Computed values

Q: What does DFT-r2SCAN give for Ti$_{6}$Al$_{2}$C [Fm$\bar{3}$m]?
A: The one-dimensional rms displacement of Ti atoms at 0 K is 0.046 Å, the one-dimensional rms displacement of Al atoms at 0 K is 0.052 Å and the one-dimensional rms displacement of C atoms at 0 K is 0.057 Å.

Q: What does HSE06 + SOC give for electrons in UO$_{2}$(SeO$_{3}$) [P2$_{1}$/m] (remark: The electrons are so heavy that they may hop rather than move in bands, which the calculation assumes)?
A: The maximum PF/τ at 300 K is 3.3 ×10¹⁰ W/(m K² s), the maximum PF/τ at 600 K is 2.5 ×10¹⁰ W/(m K² s) and the maximum PF/τ at 900 K is 2.2 ×10¹⁰ W/(m K² s).

Task: estimate the DFT-r2SCAN result for Tb5NiPb3 [P63/mcm] (remark: has imaginary modes; without LO-TO splitting).
Answer: top zone-centre optical mode 151 cm⁻¹

Q: What does DFT-r2SCAN give for Fe$_{2}$AlB$_{2}$ MAB phase (600 K) (remark: metallic, and in good metals electrons carry most of the heat; by PBEsol, their part is 23 W/(m K) at 300 K; the lattice part leaves out scattering by electrons, so may be too high)?
A: The lattice thermal conductivity along the a axis is 24 W/(m·K), the κ$_{L}$ along b is 13 W/(m·K) and the κ$_{lat}$ (c axis) is 21 W/(m·K).

Q: What does r2SCAN+rVV10 give for CdGaSbSe [R3m] (600 K)?
A: The median mean free path of heat-carrying phonons is 46 nm, the median v$_{g}$ (heat carriers) is 2.0 km/s and the median relaxation time τ of the heat carriers is 25 ps.

Q: What does r2SCAN+U give for Sr$_{2}$CoInO$_{5}$ [Cmc2$_{1}$] (300 K)?
A: The lattice thermal conductivity is 3.1 W/(m·K), the k$_{L}$ (no isotope scattering) is 3.1 W/(m·K), the polycrystalline lattice thermal conductivity (100 nm grain size) is 2.4 W/(m·K), the thermal diffusivity α (lattice only) is 1.2 mm²/s, the C$_{V}$ per unit volume is 2.55 MJ/(m³ K) and the heat-capacity-weighted anharmonic phonon linewidth as a percentage of frequency is 3.4.

Task: estimate the DFT-r2SCAN result for Zr$_{8}$C$_{4}$O [P$\bar{4}$m2].
Answer: compressive thermal stress along a per unit temperature rise in a fixed cell at 300 K 3.2 MPa/K, thermal pressure slope ∂P$_{th}$/∂T along b at 300 K 3.2 MPa/K and thermal pressure coefficient along the c axis at 300 K 2.9 MPa/K

Q: What does r2SCAN+rVV10 give for CaYAgTe$_{2}$Se [Cmcm]?
A: The rms displacement of Se along the a axis at 298 K is 0.099 Å, the Se rms displacement from equilibrium along b, ⟨u_b²⟩^(1/2), at 298 K is 0.104 Å and the rms displacement of Se along c at 298 K is 0.100 Å.

Task: estimate the HSE06 + SOC result for holes in Cu$_{2}$InGaO$_{4}$ [P$\bar{3}$m1].
Answer: 300 K Seebeck coefficient when doped to 1e+18 carriers per cubic centimeter 783 uV/K, 300 K Seebeck coefficient when doped to 1e+19 carriers per cubic centimeter 584 uV/K, 300 K Seebeck coefficient when doped to 1e+20 carriers per cubic centimeter 386 uV/K and 300 K Seebeck coefficient when doped to 1e+21 carriers per cubic centimeter 190 uV/K

Task: estimate the DFT-r2SCAN result for BaAuSF [Cmme] (at 300 K).
Answer: lattice thermal conductivity 2.5 W/(m·K), k$_{L}$ (no isotope scattering) 2.5 W/(m·K), polycrystalline lattice thermal conductivity (100 nm grain size) 1.7 W/(m·K), thermal diffusivity α (lattice only) 1.4 mm²/s, C$_{V}$ per unit volume 1.75 MJ/(m³ K) and heat-capacity-weighted anharmonic phonon linewidth as a percentage of frequency 2.8

Task: estimate the r2SCAN + SOC result for holes in C$_{8}$H$_{6}$CdCl$_{2}$N$_{4}$ [Cmcm].
Answer: 600 K Seebeck coefficient when doped to 1e+18 carriers per cubic centimeter 744 uV/K, 600 K Seebeck coefficient when doped to 1e+19 carriers per cubic centimeter 546 uV/K, 600 K Seebeck coefficient when doped to 1e+20 carriers per cubic centimeter 348 uV/K and 600 K Seebeck coefficient when doped to 1e+21 carriers per cubic centimeter 150 uV/K

Task: estimate the HSE06 + SOC result for electrons in Ta$_{2}$O$_{5}$ [C2].
Answer: 900 K Seebeck coefficient when doped to 1e+18 carriers per cubic centimeter -750 uV/K, 900 K Seebeck coefficient when doped to 1e+19 carriers per cubic centimeter -552 uV/K, 900 K Seebeck coefficient when doped to 1e+20 carriers per cubic centimeter -356 uV/K and 900 K Seebeck coefficient when doped to 1e+21 carriers per cubic centimeter -176 uV/K